Computed values

compound  space group  system  theory  result
ScInN2  Pna21, no. 33  -  HSE06 with spin-orbit coupling where it matters, at 300 K  n-type DOS effective mass md* at the HSE06 level 0.46 m_e
In6WO12  R-3, no. 148  -  HSE06 with spin-orbit coupling where it matters, at 300 K  n-type DOS effective mass md* at the HSE06 level 0.28 m_e
Mg2Sn3O8  P63mc, no. 186  -  HSE06 with spin-orbit coupling where it matters, at 300 K  n-type DOS effective mass md* at the HSE06 level 0.31 m_e
CaV2O6 (calcium metavanadate)  C2/m, no. 12  -  HSE06 with spin-orbit coupling where it matters, at 300 K  n-type DOS effective mass md* at the HSE06 level 10.74 m_e
CuNbN2  R-3m  -  HSE06 with spin-orbit coupling where it matters, at 300 K  n-type DOS effective mass md* at the HSE06 level 1.04 m_e
InAsO3  R3m, no. 160  -  HSE06 with spin-orbit coupling where it matters, at 300 K  n-type DOS effective mass md* at the HSE06 level 0.47 m_e
LaTiO2N (LTON)  I212121, no. 24  -  HSE06 with spin-orbit coupling where it matters, at 300 K  n-type DOS effective mass md* at the HSE06 level 1.10 m_e
AgZnInSe3  C2221  carriers: both  HSE06 with spin-orbit coupling where it matters, at 300 K  n-type DOS effective mass md* at the HSE06 level 0.11 m_e; density of states effective mass of holes calculated with the HSE06 hybrid functional 0.61 m_e
Bi2Al4O9  Pbam, no. 55  -  HSE06 with spin-orbit coupling where it matters, at 300 K  n-type DOS effective mass md* at the HSE06 level 0.69 m_e
CdTi(BO3)2  R-3, no. 148  -  HSE06 with spin-orbit coupling where it matters, at 300 K  n-type DOS effective mass md* at the HSE06 level 5.77 m_e
InGaN2  I-42d, no. 122  -  HSE06 with spin-orbit coupling where it matters, at 300 K  n-type DOS effective mass md* at the HSE06 level 0.13 m_e
MgCd2O3  P-3m1, no. 164  -  HSE06 with spin-orbit coupling where it matters, at 300 K  n-type DOS effective mass md* at the HSE06 level 0.23 m_e